First-principles data

Task: estimate the HSE06 result for a neutral Ga-on-In antisite (site 1 of 2) in In2Ga3Al3P8 [Pm] (32-atom cell).
Answer: calculated widest band gap in the vicinity of the Fermi level 2.187 eV and calculated gap between the highest occupied and lowest unoccupied levels 2.187 eV

Task: estimate the HSE06 result for neutral Po on the Mg site in MgIn2Po4 [I-4, no. 82] (35-atom cell) (remark: doubtful: the run may have ended in a false, metastable or unconverged electronic or spin state).
Answer: calculated widest band gap in the vicinity of the Fermi level 0.859 eV

Q: What does DD-r²SCANH give for a neutral native Mg interstitial in Mg2OS [Pmmn, no. 59] (32-atom cell) (remark: doubtful: the moment doesn't fit the electron count, so bands are partly filled on this k-mesh)?
A: The calculated widest band gap in the vicinity of the Fermi level is 3.161 eV, the calculated gap between the highest occupied and lowest unoccupied levels is 0.000 eV, the total spin moment m_s of the cell is 0.750 Bohr magnetons and the maximum spin magnetic moment on a single atom is 0.143 Bohr magnetons.

Q: What does rVV10 give for a neutral Se-on-Te antisite (site 1 of 2) in W2MoSe2Te4 [P-6m2] (36-atom cell)?
A: The calculated widest band gap in the vicinity of the Fermi level is 0.249 eV and the calculated gap between the highest occupied and lowest unoccupied levels is 0.249 eV.